Q: What does LDA give for CoMnNi3Pd3 (space group P-4m2) (remark: not the ground state)?
A: The density is 10.63 g/cm³, the mean distance to the nearest neighbour is 2.534 Å, the lattice constant a is 3.604 Å, the lattice constant c is 7.326 Å and the mean distance from the Pd site to its 12 nearest neighbours is 2.571 Å.

Task: estimate the PBEsol result for HfNbTi2O8 (space group C2/m).
Answer: density 6.114 g/cm³, mean distance to the nearest neighbour 1.990 Å, lattice constant a 9.404 Å, lattice constant b 6.103 Å, lattice constant c 4.686 Å and β of the conventional cell 90.27 °

Task: estimate the rev-vdW-DF2 result for GaN (space group P-6m2).
Answer: density 5.123 g/cm³, mean distance to the nearest neighbour 1.859 Å, lattice constant a 3.221 Å, lattice constant c 6.043 Å and mean distance from the Ga site to its 3 nearest neighbours 1.859 Å
As measured, GaN (wurtzite, P63mc) has a density of 6.15 g/cm³.

Q: What does PBE give for AlGa4N6Sb (space group P3m1)?
A: The density is 5.657 g/cm³, the mean distance to the nearest neighbour is 1.975 Å, the lattice constant a is 3.225 Å, the lattice constant c is 16.68 Å and the mean distance from the Sb site to its 4 nearest neighbours is 2.311 Å.

Task: estimate the r2SCAN result for AlGaIn2Mn2 (space group P4mm) (remark: not the ground state).
Answer: density 6.493 g/cm³, mean distance to the nearest neighbour 2.683 Å, lattice constant a 4.185 Å, lattice constant c 6.368 Å and mean distance from the In site to its 9 nearest neighbours 2.914 Å

Task: estimate the PBE result for LiBaScTeO6 (space group F-43m).
Answer: density 5.520 g/cm³, mean distance to the nearest neighbour 2.114 Å, lattice constant a 7.920 Å and mean distance from the Sc site to its 12 nearest neighbours 2.800 Å

Q: What does PBEsol give for Si8W3Zr (space group Cm)?
A: The density is 8.352 g/cm³, the mean distance to the nearest neighbour is 2.513 Å, the lattice constant a is 6.680 Å, the lattice constant b is 7.555 Å, the lattice constant c is 7.029 Å and the β of the conventional cell is 103.5 °.

Task: estimate the PBEsol result for GaAlAs2 (space group Cm).
Answer: density 4.485 g/cm³, mean distance to the nearest neighbour 2.453 Å, lattice constant a 14.88 Å, lattice constant b 4.002 Å, lattice constant c 6.925 Å and β of the conventional cell 117.7 °

Q: What does PBE give for Bi4CaCr2Sr (space group P4mm) (remark: not the ground state)?
A: The density is 7.524 g/cm³, the mean distance to the nearest neighbour is 3.117 Å, the lattice constant a is 4.644 Å and the mean distance from the Cr site to its 4 nearest neighbours is 2.851 Å.

Task: estimate the PBEsol result for HfSe8SiSnZr (space group Pmmm).
Answer: density 5.826 g/cm³, mean distance to the nearest neighbour 2.572 Å, lattice constant a 3.781 Å, lattice constant b 8.866 Å, lattice constant c 8.914 Å and mean distance from the Se site to its first shell of neighbours 2.664 Å

Task: estimate the PBE result for K6IrCrF12 (space group R-3m).
Answer: density 3.275 g/cm³, mean distance to the nearest neighbour 2.266 Å, lattice constant a 6.322 Å, lattice constant c 31.06 Å and mean distance from the Ir site to its 6 nearest neighbours 2.030 Å

Q: What does PBE+D3(BJ) give for PSSe (space group C2/m)?
A: The density is 3.802 g/cm³, the mean distance to the nearest neighbour is 2.220 Å, the lattice constant a is 14.60 Å, the lattice constant b is 3.619 Å, the lattice constant c is 11.16 Å and the β of the conventional cell is 122.7 °.